First-principles data

Within DFT (LDA), Sn3Si7 [R3m] is found to have a volume of 23.2 Å³/atom.
Within DFT (LDA), Ta2Nb3P5 [R-3m] is found to have a volume of 15.6 Å³/atom.